Computed values

* O11P2Te3 [P2_1/c, No. 14]: r²SCAN per-atom electron population of the occupied P(3p) states 1.1, VBM-referenced center of mass of the occupied P 3p partial DOS -5.38 eV, per-atom electron population of the occupied Te(5s) states 1.5, VBM-referenced center of mass of the occupied Te 5s partial DOS -8.15 eV, per-atom electron population of the occupied Te(5p) states 1.8, VBM-referenced center of mass of the occupied Te 5p partial DOS -5.04 eV
* Cu2CoO4 [Fd-3m]: r2SCAN+U real part of the relative permittivity at 633 nm 8.6, imaginary dielectric function ε_2(633 nm) 16
* AgBaCaPd [R3m, No. 160]: r²SCAN Ba-site V_zz -4.56 ×10²¹ V/m², Ba-site field-gradient asymmetry parameter 0.00, magnitude of C_Q(Ba) 26.0 MHz, highest-frequency Ba NQR line 13.0 MHz, Ca-site V_zz 4.72 ×10²¹ V/m², Ca-site field-gradient asymmetry parameter 0.00
* LiO6SbSc2 [R3, No. 146]: r²SCAN in-plane electron effective mass m*_ab 0.87 m₀, electron effective mass along the c axis 0.77 m₀